According to HISS, a substitutional tungsten impurity at the aluminum site in wurtzite AlN (net spin 1 μB at charge +2 and 2 μB at charge +1) (remark: such values missed their lab check) has a relaxation energy (charge +2, from the geometry of charge +1) of 0.87 eV, a Huang Rhys factor (charge +2, from the geometry of charge +1) of 16, an effective phonon energy (charge +2, along the +2/+1 configuration coordinate) of 47 meV, a relaxation energy (charge +1, from the geometry of charge +2) of 0.87 eV, a Huang Rhys factor (charge +1, from the geometry of charge +2) of 16 and an effective phonon energy (charge +1, along the +2/+1 configuration coordinate) of 46 meV. At the harmonic transition-state theory on optB88-vdW//rev-vdW-DF2 level, the reaction SiH3CH3* → SiH2CH3* + H* on Co/Si-terminated CoSi(100) precovered with 6.8 CH3 per nm² (1.17 nm² cell) (remark: the same calculation in rev-vdW-DF2 missed its lab check on clean surfaces' barriers; the layer rearranges into a higher form than its reference, and a lower one may exist; any barrier to entering the layer is left out) shows a log10 of the reaction probability per collision from the gas (300 °C, if the layer doesn't block it) of -1.6.